DFT results

| compound | space group | system | method | remark | result |
|---|---|---|---|---|---|
| LaPd9In2 | P4/mmm | Ga substituting for In, 1 in 4 | r2SCAN+D3(BJ)+SOC | doubtful: it includes the strain energy of another functional's geometry | ΔE_sub 0.18 eV |
| Mo4AlGeC2 | P-6m2 | Pb substituting for Ge, 1 in 4 | PBEsol | - | ΔE_sub 1.63 eV |
| Fe2Ru2V3(0001) surface | R-3m | 17.7 Å film | PBEsol | - | work function 4.41 eV |
| TaCl3Br | C2/m | - | rev-vdW-DF2 | - | arithmetic mean of the Voigt and Reuss shear moduli 9.57 GPa; Young's modulus (Voigt–Reuss–Hill average) 24.51 GPa; highest phonon frequency at q = 0 for the cell used in the calculation 357.5 cm⁻¹; polycrystalline Poisson's ratio ν (Hill average) 0.281 |
| LaZrN2 | R-3m | C substituting for N, 1 in 14 | PET-OMat-S (machine-learned potential) | - | ΔE_sub 2.53 eV |
| Hg5S2Te3 | F222 | iodine atom occupying a tellurium lattice site (site 1 of 2), 1 in 9 | r2SCAN | - | ΔE_sub 0.06 eV |
| CoPt5Ni6 | Immm | (001) surface, 16.8 Å film | r2SCAN | - | density of states within about 0.2 eV of the Fermi energy 1.114 states/eV per atom; electron spin polarization in an energy window around EF -64.03 %; maximum atom-resolved spin moment 2.199 μB |
| Co4Fe(10-10) surface | P-3m1 | 8.5 Å film | PBEsol | - | density of states within about 0.2 eV of the Fermi energy 1.016 states/eV per atom; electron spin polarization in an energy window around EF -63.47 %; maximum atom-resolved spin moment 2.767 μB |
| AlGaNP | Pmc21 | - | r2SCAN+D3(BJ)-ATM | - | ΔEf -0.71 eV/atom |
| Ir4Fe | C2/m | - | PBEsol+DMFT | - | largest local d moment surviving at long times in the paramagnet 1.663 μB; highest instantaneous on-site magnetic moment of the d electrons 2.346 μB |
| Nb2Ti2CN3 | P4/mmm | - | r2SCAN | - | cell volume per atom 10.3 Å³/atom |
| CuAgRuO4 | Imma | - | LDA | - | density of states within about 0.4 eV of the Fermi energy 0.721 states/eV per atom; maximum atom-resolved spin moment 0.008 μB |
| Hg2Cd2SeTe3 | Amm2 | chlorine atom occupying a tellurium lattice site (site 2 of 2), 1 in 12 | r2SCAN | - | cell length a 4.568 angstrom; unit-cell edge length b 9.248 angstrom; lattice constant c 12.87 angstrom; average bond length at the dopant site (4 nearest neighbors) 3.003 angstrom; change in cell volume per atom 0.554 % |
| Be8PO7 | Cm | far pair | PBEsol+SOC | doubtful | largest absolute orbital contribution to an atom's magnetic moment 0.001 μB |
| Ni3Ge2(0001) surface | R-3m | 18.3 Å film | WC | - | density of states within about 0.2 eV of the Fermi energy 0.599 states/eV per atom |
| Sc3Si5 | P-62m | - | PBEsol | - | density of states within about 0.4 eV of the Fermi energy 0.341 states/eV per atom |